According to r2SCAN, cubic CdTe (cadmium telluride) (F-43m, #216) (in compression along [111], other stresses relaxed) has a transverse strain (perpendicular to the load and to [1-10], at 24% compressive strain) of 7.1 %. According to r2SCAN, an ordered alloy with S on 1 of 16 Mo sites in Mo (Im-3m) (neutral Mo15S cell of symmetry P4mm, in tension along [100], other stresses relaxed) (remark: the cell distorts with no load, and only one orientation of that was followed) has a transverse strain (perpendicular to the load and to [010], at 1% tensile strain) of -0.2 %, a transverse strain (perpendicular to the load and to [010], at 2.5% tensile strain) of -0.6 %, a transverse strain (perpendicular to the load and to [010], at 5% tensile strain) of -1.2 %, a transverse strain (perpendicular to the load and to [010], at 7.5% tensile strain) of -1.7 %, a transverse strain (perpendicular to the load and to [010], at 10% tensile strain) of -2.3 % and a transverse strain (perpendicular to the load and to [010], at 12.5% tensile strain) of -2.9 %. At the r2SCAN level, NbC (Fm-3m) (in tension along [100], other stresses relaxed) shows a transverse strain (perpendicular to the load and to [010], at 1% tensile strain) of -0.2 %, a transverse strain (perpendicular to the load and to [010], at 2.5% tensile strain) of -0.4 % and a transverse strain (perpendicular to the load and to [010], at 5% tensile strain) of -0.7 %. According to r2SCAN, tetragonal Mo5Si3 (pentamolybdenum trisilicide) (I4/mcm, #140) (W5Si3-type structure, in tension along [100], other stresses relaxed) has a transverse strain (along [010], at 1% tensile strain) of -0.3 %, a transverse strain (along [010], at 2.5% tensile strain) of -0.7 %, a transverse strain (along [010], at 5% tensile strain) of -1.4 %, a transverse strain (along [010], at 7.5% tensile strain) of -2.2 %, a transverse strain (along [010], at 10% tensile strain) of -2.9 % and a transverse strain (along [010], at 12.5% tensile strain) of -3.6 %. According to r2SCAN, an ordered alloy with Si on 1 of 32 Ge sites in Ge (Fd-3m) (neutral Ge31Si cell of symmetry I-43m, in tension along [111], other stresses relaxed) has a transverse strain (perpendicular to the load and to [1-10], at 1% tensile strain) of -0.1 %, a transverse strain (perpendicular to the load and to [1-10], at 2.5% tensile strain) of -0.4 %, a transverse strain (perpendicular to the load and to [1-10], at 5% tensile strain) of -0.6 %, a transverse strain (perpendicular to the load and to [1-10], at 7.5% tensile strain) of -0.8 %, a transverse strain (perpendicular to the load and to [1-10], at 10% tensile strain) of -1.0 % and a transverse strain (perpendicular to the load and to [1-10], at 12.5% tensile strain) of -1.1 %. According to r2SCAN, hexagonal CdSe (cadmium selenide) (P6_3mc, #186) (wurtzite structure, in tension along [10-10], other stresses relaxed) has a transverse strain (perpendicular to the load and to [-12-10], at 1% tensile strain) of -0.2 %, a transverse strain (perpendicular to the load and to [-12-10], at 2.5% tensile strain) of -0.6 %, a transverse strain (perpendicular to the load and to [-12-10], at 5% tensile strain) of -1.4 %, a transverse strain (perpendicular to the load and to [-12-10], at 7.5% tensile strain) of -2.2 %, a transverse strain (perpendicular to the load and to [-12-10], at 10% tensile strain) of -3.1 % and a transverse strain (perpendicular to the load and to [-12-10], at 12.5% tensile strain) of -4.1 %. At the PBEsol level, cubic Fe (iron) (Im-3m, #229) (in tension along [110], other stresses relaxed) (remark: past the first instability in PBEsol) shows a transverse strain (along [001], at 15% tensile strain) of -4.9 %, a transverse strain (along [001], at 17.5% tensile strain) of -5.6 %, a transverse strain (along [001], at 20% tensile strain) of -6.3 %, a transverse strain (along [001], at 22.5% tensile strain) of -7.1 %, a transverse strain (along [001], at 25% tensile strain) of -7.6 % and a transverse strain (along [001], at 27.5% tensile strain) of -8.0 %. According to r2SCAN, tetragonal W5Si3 (pentatungsten trisilicide) (I4/mcm, #140) (W5Si3-type structure, in tension along [110], other stresses relaxed) (remark: past the first instability in r2SCAN) has a transverse strain (along [001], at 12.5% tensile strain) of -2.9 %, a transverse strain (along [001], at 15% tensile strain) of -3.4 %, a transverse strain (along [001], at 17.5% tensile strain) of -3.9 % and a transverse strain (along [001], at 20% tensile strain) of -4.1 %. According to r2SCAN, tetragonal RuO2 (ruthenium dioxide) (P4_2/mnm, #136) (rutile-type structure, in tension along [110], other stresses relaxed) (remark: run without spin, though a magnetic state lies lower at the highest stress; past the peak, where the crystal may have given way; past the first instability in r2SCAN) has a transverse strain (perpendicular to the load and to [001], at 9.7% tensile strain) of 4.6 %. At the r2SCAN level, cubic SiC (silicon carbide) (F-43m, #216) (under a constant hydrostatic tension of 2 GPa, in tension along [100], other stresses relaxed, stress and strain counted from the hydrostatic state) shows a transverse strain (perpendicular to the load and to [010], at 30% tensile strain) of -1.2 %, a transverse strain (perpendicular to the load and to [010], at 32.5% tensile strain) of -0.9 %, a transverse strain (perpendicular to the load and to [010], at 35% tensile strain) of -0.8 %, a transverse strain (perpendicular to the load and to [010], at 37.5% tensile strain) of -0.6 % and a transverse strain (perpendicular to the load and to [010], at 40% tensile strain) of -0.7 %. According to r2SCAN, BAs (F-43m) (in compression along [100], other stresses relaxed) has a transverse strain (perpendicular to the load and to [010], at 12% compressive strain) of 3.4 %, a transverse strain (perpendicular to the load and to [010], at 14% compressive strain) of 4.2 %, a transverse strain (perpendicular to the load and to [010], at 16% compressive strain) of 5.1 %, a transverse strain (perpendicular to the load and to [010], at 18% compressive strain) of 6.0 %, a transverse strain (perpendicular to the load and to [010], at 20% compressive strain) of 7.0 % and a transverse strain (perpendicular to the load and to [010], at 22% compressive strain) of 8.1 %. At the r2SCAN level, tetragonal ZrO2 (zirconia) (P4_2/nmc, #137) (tetragonal structure, in tension along [110], other stresses relaxed) (remark: past the first instability in r2SCAN) shows a transverse strain (perpendicular to the load and to [001], at 50% tensile strain) of -10.6 %, a transverse strain (perpendicular to the load and to [001], at 52.5% tensile strain) of -11.1 % and a transverse strain (perpendicular to the load and to [001], at 55% tensile strain) of -12.5 %. At the r2SCAN level, cubic Al3Sc (scandium trialuminide) (Pm-3m, #221) (L12 structure, in compression along [110], other stresses relaxed) (remark: past the first instability in r2SCAN) shows a transverse strain (along [001], at 30% compressive strain) of 8.5 %. At the r2SCAN level, an ordered alloy with Au on 1 of 16 W sites in W (Im-3m) (neutral W15Au cell of symmetry Pm-3m, in tension along [100], other stresses relaxed) shows a transverse strain (along [010], at 15% tensile strain) of -5.1 %, a transverse strain (along [010], at 16.3% tensile strain) of -5.6 %, a transverse strain (along [010], at 17.5% tensile strain) of -6.0 %, a transverse strain (along [010], at 18.1% tensile strain) of -6.3 %, a transverse strain (along [010], at 18.8% tensile strain) of -6.7 % and a transverse strain (along [010], at 20% tensile strain) of -7.3 %. At the r2SCAN level, hexagonal Re (rhenium) (P6_3/mmc, #194) (in tension along [0001], other stresses relaxed) (remark: in r2SCAN the structure is unstable, or nearly so, even before it's strained) shows a transverse strain (along [2-1-10], at 1% tensile strain) of -0.2 %, a transverse strain (along [2-1-10], at 2.5% tensile strain) of -0.5 %, a transverse strain (along [2-1-10], at 5% tensile strain) of -1.0 %, a transverse strain (along [2-1-10], at 7.5% tensile strain) of -1.4 %, a transverse strain (along [2-1-10], at 10% tensile strain) of -1.8 % and a transverse strain (along [2-1-10], at 12.5% tensile strain) of -2.2 %. According to r2SCAN, hexagonal TaN (tantalum nitride) (P-62m, #189) (ε-phase structure, in tension along [0001], other stresses relaxed) (remark: past the first instability in r2SCAN) has a transverse strain (perpendicular to the load and to [2-1-10], at 35% tensile strain) of -4.5 %, a transverse strain (perpendicular to the load and to [2-1-10], at 37.5% tensile strain) of -4.8 % and a transverse strain (perpendicular to the load and to [2-1-10], at 40% tensile strain) of -5.1 %.